Within LAK on r2SCAN geometries, an O atom (bonded to 4 Ga; 3.59 Å from the defect) at interstitial H (charge -1; as H on metal; nearest metals Ga at 1.6 Å, Ga at 2.5 Å, Ga at 2.6 Å, Ga at 2.8 Å and Ga at 3.7 Å) in Ga2O3 with an amorphous structure (remark: such values missed their lab check; a learned potential made the glass; usually not the lowest form at this charge; includes a lasting rearrangement of the glass) is found to have a ¹⁷O C_Q of -2.52 MHz.
Within r2SCAN, Cu_Al substitution at the Σ5 (210)[001] STGB in Cu3Au-type Al3Sc (segregant areal density 0.89 nm^-2) is found to have a nearest-neighbor Cu-Al distance (shortest) of 2.44 Å, a nearest-neighbor Cu-Sc distance (shortest) of 3.07 Å and an increase in normal expansion over the pure, solute-free grain boundary of -0.07 Å.